At the r2SCAN+rVV10 with HSE06 band edges level, GaSb(110) (F-43m) with a TlSbTe2(10-14) (R-3m) overlayer shows a valence-band edge of TlSbTe2 above that of GaSb of -0.05 eV.
At the r2SCAN+rVV10 with HSE06 band edges level, InS(100) (Pnnm) with a SiGe(110) (F-43m) overlayer shows a valence-band edge of SiGe above that of InS of 1.56 eV and a conduction-band edge of SiGe above that of InS of 0.68 eV.
At the r2SCAN+rVV10 with HSE06 band edges level, Bi2Se3(0001) (R-3m) with a ZrO2(101) (P42/nmc) overlayer shows a valence-band edge of ZrO2 above that of Bi2Se3 of -2.34 eV.
At the r2SCAN+rVV10 with HSE06 band edges level, AgBr(100) (Fm-3m) with a Ga2AsP(100) (P-4m2) [zincblende (110)] overlayer shows a valence-band edge of Ga2AsP above that of AgBr of 1.00 eV and a conduction-band edge of Ga2AsP above that of AgBr of 0.81 eV.